{"formula": "Na2Hg2CaBi2", "sg": "R-3m", "case": "-1% biaxial strain in the (0001) plane", "xc": "r2SCAN", "cell volume per atom [Å3/atom]": 30}
{"formula": "HgS₃SeZn₃", "sg": "Amm2", "xc": "PET-OMat-S (machine-learned potential)", "cell volume per atom [Å3/atom]": 23}
{"formula": "MoPSb", "sg": "Cmc21", "case": "-2.4% biaxial strain in the (100) plane", "xc": "PBEsol", "cell volume per atom [Å3/atom]": 17}
{"formula": "CaMnSb₂", "sg": "P4/nmm", "case": "-1.5% biaxial strain in the (001) plane", "xc": "r2SCAN", "cell volume per atom [Å3/atom]": 26}
{"formula": "FeO₆Pb₂Zn", "sg": "R3", "case": "-1.5% uniaxial strain along [0001]", "xc": "PBEsol", "cell volume per atom [Å3/atom]": 12}
{"formula": "GaMnNi₆", "sg": "P-6m2", "xc": "r2SCAN", "cell volume per atom [Å3/atom]": 11}
{"formula": "F₂Ge₆H₁₈N₂Pd", "sg": "C2/m", "xc": "r²SCAN+rVV10", "cell volume per atom [Å3/atom]": 12}
{"formula": "Ti₇W₅", "sg": "Cmmm", "case": "-1.5% biaxial strain in the (001) plane", "xc": "EAM (force field)", "cell volume per atom [Å3/atom]": 17}